DFT results

At the r²SCAN level, B$_{4}$NP$_{2}$As (P3m1, No. 156) shows a lattice constant a of 3.113 Å, a lattice constant c of 10.28 Å, a density of 3.735 g/cm³, a mean distance to the nearest neighbour of 1.837 Å, a shortest distance from P to its first shell of neighbours of 1.917 Å and a longest distance from P to its first shell of neighbours of 1.979 Å.
At the r²SCAN level, intermetallic CoNiFe$_{6}$ (Cmmm, No. 65) shows a lattice constant a of 2.887 Å, a lattice constant b of 3.993 Å, a lattice constant c of 15.93 Å, a density of 8.186 g/cm³, a mean distance to the nearest neighbour of 2.444 Å and a shortest distance from Fe to its first shell of neighbours of 2.430 Å.